| compound | space group | case | functional | remark | result |
|---|---|---|---|---|---|
| AlAs (aluminum arsenide) | No. 216 | As PKA, bonded to 4 Al, 144-atom cell at 0 K, kicked along [1 0.08 0.09], 55° from pointing at a bonded neighbour, on a line that passes 1.5 Å from the Al atom 4.5 Å ahead, one trajectory after a recoil of 14.3 eV | PBEsol on r2SCAN geometries | not checked against measurements | highest potential energy of any trajectory frame, referenced to the ideal crystal 10.15 eV |
| WSe₂ (tungsten selenide) | - | Se PKA, 2H polytype, bonded to 3 W, 150-atom cell at 0 K, at r2SCAN+rVV10's lattice, kicked along [-0.11 -0.89 1 -0.55], 104° from pointing at a bonded neighbour, on a line that passes 1.2 Å from the Se atom 4.9 Å ahead, one trajectory after a recoil of 11.9 eV | RPBE on r2SCAN geometries | not checked against measurements; may be off, as a trajectory didn't conserve energy well | highest potential energy of any trajectory frame, referenced to the ideal crystal 9.60 eV |
| Sb₂Te₃ | - | Te PKA, tetradymite structure, bonded to 6 Sb, 140-atom cell at 0 K, at r2SCAN+rVV10's lattice, kicked about 3° off the line of one of its bonds, towards that neighbour, 3° from pointing at a bonded neighbour, 132° from the c axis, on a line that passes 0.2 Å from the Sb atom 3.2 Å ahead, one trajectory after a recoil of 9.09 eV | r2SCAN molecular dynamics | - | potential energy increase ΔU with respect to the ideal lattice after 8.04 fs 0.19 eV; potential energy increase ΔU with respect to the ideal lattice after 11.11 fs 0.39 eV; potential energy increase ΔU with respect to the ideal lattice after 17.37 fs 1.14 eV; potential energy increase ΔU with respect to the ideal lattice after 24.02 fs 2.60 eV; potential energy increase ΔU with respect to the ideal lattice after 36.49 fs 5.70 eV; potential energy increase ΔU with respect to the ideal lattice after 51.8 fs 3.94 eV |
| GaN (gallium nitride) | No. 186 | Ga PKA, wurtzite structure, bonded to 4 N, 192-atom cell at 0 K, kicked along [-0.7 1 -0.3 0.12], 50° from pointing at a bonded neighbour, on a line that passes 0.8 Å from the Ga atom 3.1 Å ahead, one trajectory after a recoil of 35.7 eV | r2SCAN molecular dynamics | - | potential energy increase ΔU with respect to the ideal lattice after 5.66 fs 2.18 eV; potential energy increase ΔU with respect to the ideal lattice after 7.95 fs 3.62 eV; potential energy increase ΔU with respect to the ideal lattice after 11.46 fs 5.59 eV; potential energy increase ΔU with respect to the ideal lattice after 17.65 fs 11.23 eV; potential energy increase ΔU with respect to the ideal lattice after 26.18 fs 15.79 eV; potential energy increase ΔU with respect to the ideal lattice after 38.89 fs 15.80 eV |
| AlSb (aluminum antimonide) | No. 216 | Al PKA, bonded to 4 Sb, 144-atom cell at 0 K, kicked about 3° off [110], 38° from pointing at a bonded neighbour, on a line that passes 0.2 Å from the Al atom 4.4 Å ahead, one trajectory after a recoil of 11.9 eV | RPBE on r2SCAN geometries | not checked against measurements | highest potential energy of any trajectory frame, referenced to the ideal crystal 8.71 eV |
| GaSb (gallium antimonide) | No. 216 | Ga PKA, bonded to 4 Sb, 144-atom cell at 0 K, kicked along [-1 0.15 0.55], 46° from pointing at a bonded neighbour, on a line that passes 1.2 Å from the Sb atom 4.9 Å ahead, one trajectory after a recoil of 24.8 eV | PBEsol on r2SCAN geometries | not checked against measurements | highest potential energy of any trajectory frame, referenced to the ideal crystal 16.25 eV |
| Si2N2O | - | recoiling O atom, sinoite structure, axes c < b < a, bonded to 2 Si, 200-atom cell at 0 K, kicked about 3° off [100], 18° from pointing at a bonded neighbour, on a line that passes 0.5 Å from the Si atom 1.6 Å ahead, one trajectory after a recoil of 35.7 eV | RPBE on r2SCAN geometries | not checked against measurements | highest potential energy of any trajectory frame, referenced to the ideal crystal 26.37 eV |
| InGaZnO4 | - | recoiling O atom, layered, Ga/Zn-ordered structure, axes b < a < c, bonded to 3 In and 1 Zn, 182-atom cell at 0 K, kicked along [-0.74 1 -0.52], 51° from pointing at a bonded neighbour, on a line that passes 0.7 Å from the Ga atom 3.8 Å ahead, one trajectory after a recoil of 17.2 eV | HSE06 on r2SCAN geometries | not checked against measurements; may be off, as a trajectory didn't conserve energy well; may depend on the k-points and the cell's size | highest potential energy of any trajectory frame, referenced to the ideal crystal 12.71 eV |